DFT results

crystal & case & method & remark & result \\
\hline
pristine Mo(110) & reaction [C5H13O2Si]* + Mo(NtBu)2(NMe2)2 → NMe2* + [C5H13O2Si]Mo(NtBu)2(NMe2)* (Mo(NtBu)2(NMe2)2 = bis(tert-butylimido)bis(dimethylamido)molybdenum) at a full inhibitor layer of trimethoxy(propyl)silane (bound by Si(nPr)(OMe)3 → SiC5H13O2* + CH2O* + ½ H2; 2.0 per nm²), surface cell area 1.54 nm² & optB88-vdW//r²SCAN+rVV10 & not checked against measurements & final-state energy with products adsorbed, relative to reactants at infinite separation 1.18 eV \\
decomposition step of surface-bound cyclic CH(CH$_{2}$CH$_{3}$)CH$_{2}$CH$_{2}$CH$_{2}$CH$_{2}$CH$_{2}$ to cyclic C(CH$_{2}$CH$_{3}$)CH$_{2}$CH$_{2}$CH$_{2}$CH$_{2}$CH$_{2}$ plus adsorbed H on Ru(10$\bar{1}$5) & - & RPBE//rev-vdW-DF2 & not checked against measurements & Δ$_{r}$E for separately adsorbed species 0.16 eV \\